compound	symmetry	case	method	remark	result
TiP-type molybdenum monocarbide	-	pressure: 12 GPa	HISS	-	cell volume per atom 9.8 Å3/atom
In5PAs3Sb	R3m	-	PET-OMat-S+D3(BJ) (machine-learned potential)	-	cell volume per atom 29.2 Å3/atom
half-Heusler ZrIrAs	-	-	DFT-HSE06	-	computed E_gap 1.09 eV
BaSiP2O8	C2/m	-3% strain along the [010] axis, no transverse cell relaxation	B3LYP	-	computed min. direct gap 7.829 eV
Pd4Si	Cmmm	-	DFT-PBEsol	-	ΔH_f -0.48 eV atom⁻¹
MgY2HfO6	R3	-	vdW-DF2	doubtful	direction-averaged hole mass m_h (harmonic mean) 3.032 m_e
ordered AlAs0.25P0.75	P3m1	-	DFT-PBEsol	-	bulk elastic modulus 83 GPa
wolframite-type magnesium molybdate	-	(001) plane strained biaxially by -3.6%, remaining dimensions unchanged	PET-OMat-S (machine-learned potential)	-	energy difference ΔE with respect to the unstrained lattice 28.70 meV per atom; avg. in-plane stress (+ = tension) -12.57 GPa
Rb3KH4	Cmmm	-	PET-OMat-S (machine-learned potential)	-	bulk elastic modulus 11 GPa
CsRbS	F-43m	-	DFT-HSE06	-	Poisson's ratio (Hill) 0.336; polycrystalline P-wave velocity 2.825 km/s; transverse acoustic velocity v_T in polycrystalline form 1.403 km/s; Debye temperature from elastic constants 134.3 K
La2CdSi	Fm-3m	-	BLYP	-	cell volume per atom 29.6 Å3/atom
ordered YAs0.75Sb0.25	Cmmm	-	DFT-r2SCAN	-	lowest Γ-point phonon frequency excluding acoustic modes (imaginary reported as negative) 86.80 1/cm
In2B2O4SeS	Cm	-	DFT-HSE06	-	computed min. direct gap 2.328 eV
NbIrSn	F-43m	-	TASK	doubtful	direction-averaged hole mass m_h (harmonic mean) 0.668 m_e
Ga7Sb5As2	R3m	at 2 GPa	PET-OMAD-S+D3(BJ) (machine-learned potential)	without LO-TO splitting	maximum zone-center phonon frequency (no LO-TO splitting) 268 1/cm
MoGeAs	P4/nmm	-	MS0	-	cell volume per atom 15.9 Å3/atom
MgCdZn2O4	Pmm2	-	rVV10	-	ΔH_f -1.76 eV atom⁻¹
Ni6GeAs	P4/mmm	-	PET-OMat-S (machine-learned potential)	-	cell volume per atom 11.4 Å3/atom
TiMoN	Imma	-	SevenNet-l3i5 (machine-learned potential)	doubtful: it relaxed to a cell whose proportions differ from the given one's by over 8%	lowest Γ-point phonon frequency excluding acoustic modes (imaginary reported as negative) 135.2 1/cm
RbPS2	Cc	-	rev-vdW-DF2	doubtful: it includes the strain energy of another functional's geometry	ΔH_f -0.74 eV atom⁻¹
WCo	Pmma	-	DFT-PBEsol	-	D(E) averaged from about 0.2 eV below to about 0.2 eV above E_F 0.864 states/eV per atom; average Fermi velocity 3.765 10⁵ m/s
YGaAlN3	P6_3mc	-	PET-MAD-S 1.6 (machine-learned potential)	-	C44 5.84 GPa; Poisson's ratio (Hill) 0.412
MgIn2SnO6	P-3m1	-	r2SCAN+D3(BJ)	-	m_e* 0.18 m_e
LiBaGaBi2	I-4m2	-	DFT-HSE06	-	D(E) averaged from about 0.2 eV below to about 0.2 eV above E_F 0.052 states/eV per atom